DFT results

When CaTi4Ir5 in P4/mmm, #123 is calculated with r2SCAN, the shortest Ti–Ir bond length is 2.56 Å and the closest Ca–Ca contact distance is 3.01 Å.
When C18H14ClNO3 in P2_1, #4 is calculated with r2SCAN+rVV10, the shortest C–H bond length is 1.08 Å, the shortest C–O bond length is 1.20 Å, the shortest C–N bond length is 1.37 Å, the closest C–C contact distance is 1.38 Å and the shortest C–Cl bond length is 1.73 Å.